In6Ni4Sr (I-42m, No. 121) by r2SCAN -> reflectance (450 nm) 58 %, reflectance (550 nm) 57 %, reflectance (633 nm) 57 %, reflectance (650 nm) 57 %